DFT-HSE06 gives orthorhombic RhTaGe in Pnma (structure optimized with r2SCAN, axes chosen so that c > a > b) a ballistic conductance per area (across the (001) plane) of 0.0955 ×10¹⁵ S/m², a ballistic conductance per area (across the (100) plane) of 0.0998 ×10¹⁵ S/m², a ballistic conductance per area (across the (010) plane) of 0.121 ×10¹⁵ S/m², a ballistic conductance per area (across the (110) plane) of 0.116 ×10¹⁵ S/m², a ballistic conductance per area (across the (101) plane) of 0.0951 ×10¹⁵ S/m² and a ballistic conductance per area (across the (011) plane) of 0.115 ×10¹⁵ S/m².
LAK predicts that hexagonal Ru₂B₃ in P6₃/mmc (remark: not checked against measurements) has a ballistic conductance per area (across the (0001) plane) of 0.354 ×10¹⁵ S/m², a ballistic conductance per area (across the (10-10) plane) of 0.502 ×10¹⁵ S/m², a ballistic conductance per area (across the (11-20) plane) of 0.533 ×10¹⁵ S/m², a ballistic conductance per area (across the (10-11) plane) of 0.514 ×10¹⁵ S/m² and a ballistic conductance per area (mean over all planes) of 0.507 ×10¹⁵ S/m².
DFT-PBEsol gives orthorhombic Sn₃Pd in Cmce (r2SCAN-relaxed structure, b < c < a) a ballistic conductance per area (across the (001) plane) of 0.390 ×10¹⁵ S/m², a ballistic conductance per area (across the (100) plane) of 0.406 ×10¹⁵ S/m², a ballistic conductance per area (across the (010) plane) of 0.398 ×10¹⁵ S/m², a ballistic conductance per area (across the (110) plane) of 0.420 ×10¹⁵ S/m², a ballistic conductance per area (across the (101) plane) of 0.408 ×10¹⁵ S/m² and a ballistic conductance per area (across the (011) plane) of 0.397 ×10¹⁵ S/m².
r2SCAN + spin-orbit coupling predicts that orthorhombic ZrAs₂ in Pnma (structure optimized with r2SCAN, axes chosen so that c > a > b) has a ballistic conductance per area (across the (001) plane) of 0.0575 ×10¹⁵ S/m², a ballistic conductance per area (across the (100) plane) of 0.129 ×10¹⁵ S/m², a ballistic conductance per area (across the (010) plane) of 0.0968 ×10¹⁵ S/m², a ballistic conductance per area (across the (110) plane) of 0.110 ×10¹⁵ S/m², a ballistic conductance per area (across the (101) plane) of 0.112 ×10¹⁵ S/m² and a ballistic conductance per area (across the (011) plane) of 0.0941 ×10¹⁵ S/m².
LAK predicts that C15 Os₂La (cell and coordinates from the r²SCAN meta-GGA) has a ballistic conductance per area (across the (001) plane) of 0.697 ×10¹⁵ S/m², a ballistic conductance per area (across the (110) plane) of 0.706 ×10¹⁵ S/m² and a ballistic conductance per area (across the (111) plane) of 0.715 ×10¹⁵ S/m².
TASK gives cubic In₂RuLi in Fm-3m (remark: not checked against measurements) a ballistic conductance per area (across the (001) plane) of 0.772 ×10¹⁵ S/m², a ballistic conductance per area (across the (110) plane) of 0.758 ×10¹⁵ S/m², a ballistic conductance per area (across the (111) plane) of 0.745 ×10¹⁵ S/m² and a ballistic conductance per area (mean over all planes) of 0.761 ×10¹⁵ S/m².
LAK predicts that hcp Ca in P63/mmc (remark: not checked against measurements) has a ballistic conductance per area (across the (0001) plane) of 0.501 ×10¹⁵ S/m², a ballistic conductance per area (across the (10-10) plane) of 0.454 ×10¹⁵ S/m², a ballistic conductance per area (across the (11-20) plane) of 0.457 ×10¹⁵ S/m², a ballistic conductance per area (across the (10-11) plane) of 0.479 ×10¹⁵ S/m² and a ballistic conductance per area (mean over all planes) of 0.478 ×10¹⁵ S/m².
DFT-r2SCAN predicts that orthorhombic AuLa₂ in Pnma (structure optimized with r2SCAN, axes chosen so that c > a > b) has a ballistic conductance per area (across the (111) plane) of 0.396 ×10¹⁵ S/m².
DFT-r2SCAN gives fluorite-type LuH₂ in Fm-3m (cell and coordinates from the r²SCAN meta-GGA) a ballistic conductance per area (across the (001) plane) of 0.495 ×10¹⁵ S/m², a ballistic conductance per area (across the (110) plane) of 0.534 ×10¹⁵ S/m² and a ballistic conductance per area (across the (111) plane) of 0.567 ×10¹⁵ S/m².
DFT-PBEsol gives orthorhombic In₂Au₂Sr in Pnma (structure optimized with r2SCAN, axes chosen so that c > a > b) a ballistic conductance per area (across the (001) plane) of 0.309 ×10¹⁵ S/m², a ballistic conductance per area (across the (100) plane) of 0.334 ×10¹⁵ S/m², a ballistic conductance per area (across the (010) plane) of 0.456 ×10¹⁵ S/m², a ballistic conductance per area (across the (110) plane) of 0.435 ×10¹⁵ S/m², a ballistic conductance per area (across the (101) plane) of 0.333 ×10¹⁵ S/m² and a ballistic conductance per area (across the (011) plane) of 0.444 ×10¹⁵ S/m².
DFT-PBEsol gives orthorhombic Ga₂Mg₅ in Ibam (r2SCAN cell and atomic positions, with b > a > c) a ballistic conductance per area (across the (111) plane) of 0.512 ×10¹⁵ S/m².
DFT-PBEsol predicts that hexagonal AlSrSi in P-6m2 (cell and coordinates from the r²SCAN meta-GGA) has a ballistic conductance per area (across the (0001) plane) of 0.313 ×10¹⁵ S/m², a ballistic conductance per area (across the (10-10) plane) of 0.434 ×10¹⁵ S/m², a ballistic conductance per area (across the (11-20) plane) of 0.431 ×10¹⁵ S/m² and a ballistic conductance per area (across the (10-11) plane) of 0.408 ×10¹⁵ S/m².